1. intermetallic Mn2Pd5Sn [Pbam]: DFT-r2SCAN nearest-neighbour bond length d(Mn–Pd) 2.68 angstrom, nearest-neighbour bond length d(Pd–Sn) 2.68 angstrom
2. Lu4Po3S4 [C2/m]: r2SCAN+rVV10 nearest-neighbour bond length d(Lu–S) 2.61 angstrom, nearest-neighbour Po–Po distance 3.01 angstrom, nearest-neighbour bond length d(Lu–Po) 3.11 angstrom
3. Hf3TiC2Sb2 [P3m1]: DFT-r2SCAN nearest-neighbour bond length d(Ti–C) 2.22 angstrom, nearest-neighbour bond length d(Hf–C) 2.28 angstrom, nearest-neighbour bond length d(Ti–Sb) 2.86 angstrom, nearest-neighbour bond length d(Hf–Sb) 2.98 angstrom
4. K2PaOs3O12 (potassium protactinium osmium oxide) [R-3m]: DFT-r2SCAN nearest-neighbour bond length d(Os–O) 1.88 angstrom, nearest-neighbour bond length d(Pa–O) 2.17 angstrom, nearest-neighbour bond length d(K–O) 2.87 angstrom
5. BiMg2InO6 (bismuth magnesium indium oxide) [R3]: DFT-r2SCAN nearest-neighbour bond length d(Mg–O) 2.04 angstrom, nearest-neighbour bond length d(Bi–O) 2.09 angstrom, nearest-neighbour bond length d(In–O) 2.12 angstrom
6. KInUCl6 (potassium indium uranium chloride) [P-31c]: r2SCAN+U nearest-neighbour bond length d(U–Cl) 2.64 angstrom, nearest-neighbour bond length d(In–Cl) 3.17 angstrom, nearest-neighbour bond length d(K–Cl) 3.19 angstrom
7. intermetallic YAuZn3 [P21/m]: DFT-r2SCAN nearest-neighbour Zn–Zn distance 2.61 angstrom, nearest-neighbour bond length d(Au–Zn) 2.65 angstrom, nearest-neighbour bond length d(Y–Au) 2.96 angstrom
8. CsRbSbF5 [Cmcm]: DFT-r2SCAN nearest-neighbour bond length d(Sb–F) 1.96 angstrom, nearest-neighbour bond length d(Cs–F) 2.92 angstrom, nearest-neighbour bond length d(Rb–F) 2.98 angstrom